O4Rb3Ta (Pnma)
functional: r2SCAN
remark: without LO-TO splitting
maximum zone-center phonon frequency (no LO-TO splitting): 845 cm-1

CsCuS4 (P212121)
functional: r²SCAN with spin–orbit coupling
remark: The holes are so heavy that they may hop rather than move in bands, which the calculation assumes
relaxation-time-normalized electrical conductivity of the undoped crystal at 900 K: 9.5e-05 ×10¹⁸ per Ω m s